CuFeIrO6 in P-31c was studied in r2SCAN+U, where its m(Cu) equals -0.66 μ_B, its m(Fe) equals 3.78 μ_B, its m(Ir) equals 0.79 μ_B and its m(O) equals 0.18 μ_B. Cl₆PaPb in No. 163 was studied in r2SCAN+rVV10, where its m(Pa) equals 0.93 μ_B. Within r2SCAN meta-GGA, Li₃PaRh₂S₆ in No. 12 is found to have a m(Rh) of 0.51 μ_B and a m(Pa) of 0.43 μ_B. Within r2SCAN+U, Ag₂BaMnO₈V₂ in No. 147 is found to have a m(Mn) of 4.18 μ_B and a m(V) of 0.09 μ_B.